hybrid DFT (HSE06) gives CaMg2Au6 (space group Immm) a calculated band gap of 0.00 eV.

DFT (r2SCAN) predicts that Au4InBi (space group F-43m) has a calculated band gap of 0.00 eV.

hybrid DFT (HSE06) gives MnPdTeO6 (space group P-31c) a calculated band gap of 2.45 eV.

GW (G₀W₀@r2SCAN) predicts that alpha-Sr3(PO4)2 (space group R-3m) has a calculated band gap of 8.78 eV.

hybrid DFT (HSE06) predicts that CsLa(CO3)2 (space group C2/c) has a calculated band gap of 6.08 eV.

hybrid DFT (HSE06) predicts that Mg2ZrTiN4 (space group P2/m) has a calculated band gap of 1.56 eV.

DFT (r2SCAN) gives Rb2LiYbF6 (space group Fm-3m) a calculated band gap of 1.18 eV.

r2SCAN+U+rVV10 predicts that Cs2TiBr4 (space group I4/mmm) has a calculated band gap of 2.12 eV.

DFT (r2SCAN) predicts that Sr5Pd2 (space group C2/c) has a calculated band gap of 0.00 eV.

hybrid DFT (HSE06) predicts that CsSc(HPO4)2 (space group P2_1/c) has a calculated band gap of 7.13 eV.

hybrid DFT (HSE06) gives C15H11N5O (space group P-1) a calculated band gap of 2.84 eV.

hybrid DFT (HSE06) predicts that NaSrYBr6 (space group P-31c) has a calculated band gap of 5.25 eV.

DFT (r2SCAN) predicts that Hf2MoO4(PO4)2 (space group Pbcn) has a calculated band gap of 3.70 eV.

hybrid DFT (HSE06) predicts that Y6SnSe2S3 (space group C2/m) has a calculated band gap of 0.00 eV.

r2SCAN+U gives Ca6Co3RhO12 (space group P-1) a calculated band gap of 0.16 eV.

hybrid DFT (HSE06) predicts that FrEu2Cr2F11 (space group I4/mmm) has a calculated band gap of 1.77 eV.

hybrid DFT (HSE06) predicts that C4H8CuN2O4 (space group P2_1/c) has a calculated band gap of 4.04 eV.

hybrid DFT (HSE06) predicts that Nd6WO12 (space group R-3) (remark: 4f levels left out) has a calculated band gap of 4.40 eV.

hybrid DFT (HSE06) gives NiSnTaO6 (space group P4_2nm) a calculated band gap of 1.70 eV.

hybrid DFT (HSE06) predicts that FeInCrF6 (space group C2) has a calculated band gap of 3.18 eV.

r2SCAN+rVV10 gives LiCeBiS4 (space group Imma) a calculated band gap of 0.88 eV.

hybrid DFT (HSE06) predicts that CaPdO(AsO4) (space group P-1) has a calculated band gap of 1.19 eV.

hybrid DFT (HSE06) predicts that PtCrSe4 (space group C2/m) has a calculated band gap of 0.00 eV.

r2SCAN+rVV10 predicts that Tl4SmY3S8 (space group R-3m) (remark: 4f levels left out) has a calculated band gap of 1.70 eV.

hybrid DFT (HSE06) predicts that Co2AsP (space group Pmn2_1) has a calculated band gap of 0.00 eV.

hybrid DFT (HSE06) gives CdScNpO6 (space group P-31c) a calculated band gap of 2.89 eV.

r2SCAN+rVV10 gives SiBiP (space group Cc) a calculated band gap of 0.00 eV.

hybrid DFT (HSE06) gives KZnSbS3 (space group P2_1/m) a calculated band gap of 2.59 eV.

hybrid DFT (HSE06) predicts that RbMnTe2 (space group I-4m2) has a calculated band gap of 0.00 eV.

hybrid DFT (HSE06) gives BaSrAm2O6 (space group P2_1/m) a calculated band gap of 2.40 eV.

hybrid DFT (HSE06) predicts that K6YbBr8 (space group Fm-3m) has a calculated band gap of 2.78 eV.

hybrid DFT (HSE06) predicts that LuNiP (space group P6_3/mmc) has a calculated band gap of 0.00 eV.